DFT results

Calculations on Na2(OH)Cl (space group P21/m) with DFT-r2SCAN yield a r²SCAN energy gap without spin-orbit interaction of 4.69 eV. Calculations on triclinic WO3 (space group P-1) with DFT-r2SCAN yield an elastic constant C45 of 4.1 GPa, an elastic constant C46 of 3.9 GPa and an elastic constant C56 of -7.8 GPa. With DFT-r2SCAN, we obtain for Hf2Ir2Sn (space group P4/mbm) an unscreened plasma frequency of 2.74 eV, a root-mean-square Fermi velocity of 6.26 ×10⁵ m/s, a ρ0 × λ of 43.4 ×10⁻¹⁶ Ω m², an ωp,min of 2.44 eV, a ħω_p (max) of 2.87 eV and a product of bulk resistivity and mean free path (ρ0λ) along the optimal axis of 39.2 ×10⁻¹⁶ Ω m². Calculations on ZrRh2Zn (space group P4/mmm) with DFT-r2SCAN yield a Fermi-level density of states of 0.15 per eV per atom.